LAK on r2SCAN geometries gives bulk InAs (F-43m) in which Si substitutes for 6.25% of the As (N_Si = 1.1×10²¹ cm⁻³) (without spin-orbit coupling, r2SCAN+rVV10 cell size and shape kept as before doping, periodically spaced neutral dopants) (remark: not checked against measurements) a dopant scattering potential for holes (rms matrix element times cell volume, between states 0.73 Å⁻¹ apart and 0.26 eV from the band edge) of 100 eV Å³.

TASK on r2SCAN geometries gives Ga-doped Si3Ge (P-4m2, 1.5×10²¹ cm⁻³, 12.5% of Ge sites substituted) (ordered alloy, neutral dopants in a periodic supercell, undoped r2SCAN lattice parameters, without SOC) (remark: not checked against measurements) a dopant scattering potential for holes (rms matrix element times cell volume, between states 0.81 Å⁻¹ apart and 0.34 eV from the band edge) of 97 eV Å³.